formula & symmetry & case & functional & remark & result \\
\hline
AgZn2BO4 & I-42m & (100) surface, 7.1 Å film & HLE17 & - & ionization potential 7.83 eV \\
Ti$_3$AuAl$_2$ & P4/mmm & (110) surface plane, 8.0 Å film & EAM (force field) & - & surface energy 1.11 J/m2 \\
Y4AlCl5 & P-1 & neutral Cl vacancy (site 3 of 3), 30-atom cell & r²SCAN & - & mean outward shift of the defect site's first shell of neighbours -0.093 Å; largest shift of a host atom 0.139 Å \\
HfTiSi & Pnma & (010) surface plane, 3.6 Å film & GGA-PBEsol & - & density of states within about 0.2 eV of the Fermi level 1.757 states/eV per atom \\
H2Ti6O13 & C2/m & neutral Ti vacancy (site 3 of 3), 42-atom cell & r²SCAN & doubtful: two programs disagree under PBEsol & computed widest gap near the Fermi level 1.680 eV; computed gap between filled and empty levels 0.841 eV \\
ZrTiSi & I4/mmm & (001) surface plane, 7.3 Å film & r2SCAN+SOC & - & density of states within about 0.2 eV of the Fermi level 1.113 states/eV per atom \\
Zr4C2SbS & P-6m2 & (11-20) surface, 5.1 Å film & r²SCAN & - & computed band gap 0.00 eV \\
K$_2$NaRhH$_6$ & P$\bar{3}$m1 & point defect $\mathrm{V_{H}}^{0}$, 30-atom cell & MS-PBEl & - & net spin moment of the cell 1 μB; largest spin moment on one atom 0.315 μB \\
TiPt$_2$Zn$_2$ & C2/m & (001) surface plane, 13.3 Å film & HSE & doubtful: it includes the strain energy of another functional's geometry & surface energy 1.29 J/m2 \\
Sc$_2$ZrO & P6$_3$/mmc & (10$\bar{1}$0) surface plane, 8.2 Å film & r2SCAN+D3(BJ) & - & density of states within about 0.2 eV of the Fermi level 1.099 states/eV per atom \\
CaAuIn & Pnma & (100) surface plane, 10.9 Å film & r²SCAN & - & work function 2.75 eV \\
RuCoCu$_2$Al$_6$ & P3m1 & (11$\bar{2}$0) surface plane, 4.1 Å film & r²SCAN & - & mean distance to the nearest neighbour 2.410 Å; distance between the film's outermost nuclei 2.296 Å; shortest distance between two atoms 2.327 Å \\
Nb5Cr & Cmmm & - & GGA-PBEsol & - & density of states within about 0.4 eV of the Fermi level 1.242 states/eV per atom \\
Y$_4$RuPt$_3$ & P4/mmm & - & PET-OMat-S (machine-learned potential) & - & formation energy -0.99 eV/atom \\
Zr$_5$GeSb$_3$ & P6$_3$/mcm & point defect $\mathrm{Bi_{Sb}}$, 1 in 12 & r²SCAN & - & density of states within about 0.4 eV of the Fermi level 0.454 states/eV per atom \\
Ta$_5$W$_4$Cu & P4/mmm & (110) surface plane, 9.1 Å film & PET-MAD-S 1.6 (machine-learned potential) & - & surface energy 2.92 J/m2 \\
HfCoSi & Pnma & point defect $\mathrm{Hf_{Co}}^{0}$, 24-atom cell, from the pure elements & SevenNet-l3i5 (machine-learned potential) & - & formation energy 2.16 eV \\
MnFe$_2$CoPt$_2$ & P4mm & (110) surface plane, 5.6 Å film & GGA-PBEsol & doubtful & largest spin moment on one atom 3.475 μB \\
KAuCl4 & P21/c & (001) surface, 12.0 Å film & HSE03 & - & computed smallest direct gap 2.565 eV \\
In$_2$PAs & Pmm2 & point defect $\mathrm{In_{P}}^{0}$ (site 2 of 3), 32-atom cell, from the pure elements & GGA-PBEsol & doubtful & formation energy 2.22 eV \\
KHg2AlS4 & I222 & (010) surface, 11.2 Å film & r2SCAN+D3(BJ)-ATM & - & ionization potential 6.55 eV \\
CsMnVCl$_6$ & P312 & point defect $\mathrm{Cs_{i}}^{0}$, 27-atom cell, from the pure elements & vdW-DF2 & doubtful: it includes the strain energy of another functional's geometry & formation energy -2.98 eV \\
Au$_2$Cu & I4/mmm & - & r2SCAN+SOC & - & density of states within about 0.2 eV of the Fermi level 0.260 states/eV per atom; mean Fermi velocity 10.75 10⁵ m/s \\
TaNi$_2$Al & - & film with its surfaces parallel to the (110) planes, about 13 Å thick, with Co for the outermost Ni & GGA-PBEsol & - & mean distance to the nearest neighbour 2.493 Å; height between the outermost atoms 10.60 Å; distance from a replaced site to the nearest atom of the rest of the film 2.395 Å \\